Simulation summary

M05-2X predicts that BiSc3SeTe5 [No. 8] (ε_biax = +2% in the (100) plane, all other strains zero) has a computed min. direct gap of 3.668 eV.
HSE06 gives Al3GaN3P [No. 38] (uniaxially strained by -1.5% along [010]) a computed min. direct gap of 0.451 eV.
HSE06 gives ordered Ba0.75Ca0.25S [No. 123] a computed min. direct gap of 3.063 eV.
PET-OMat-S (machine-learned potential) predicts that Ag3Ni2Zr [No. 191] (using the ZrNi2Zn3 cell parameters) has a lowest optical-branch frequency at the BZ center (negative for an imaginary mode) of -105.2 cm^-1.
PBEsol predicts that Ba2Zn [I4/mcm] has a K_0 of 16 GPa.
DSH predicts that GaNaSe2 [No. 164] (using the NaAlSe2 cell parameters) has a computed VBM–CBM gap of 1.95 eV.
r²SCAN gives TaHfSi2CGe3 [No. 8] a lowest optical-branch frequency at the BZ center (negative for an imaginary mode) of 74.96 cm^-1.
HSE06 gives RuMoP [No. 189] (remark: doubtful: the average over energy may be far from the value at the Fermi level itself, and can even change the other way) a DOS within ~0.2 eV of E_F of 0.728 states/eV per atom.